- Ti2CoGa (F-43m): LDA wavenumber of the lowest-lying optical phonon at the Brillouin zone centre (negative if imaginary) 170.3 cm⁻¹
- Sr₂CaBN₃ (P4/mmm): MACE-MPA-0 (machine-learned potential) wavenumber of the lowest-lying optical phonon at the Brillouin zone centre (negative if imaginary) -29.87 cm⁻¹